Calculated properties

Q: What does HSE06 give for interstitial H near the interface of SiO2 on Si(110) (0.1 Å into the Si from interface 2, bonded to 2 Si at charge +1, bonded to 1 Si at charge -1) (remark: one site in one model; shallow levels aren't counted; its depth differs with its charge)?
A: The most stable defect charge state with the Fermi energy at the top of the silicon valence band is 1 e and the stable defect charge at the n-type limit of the Si gap (EF = E_CBM) is -1 e.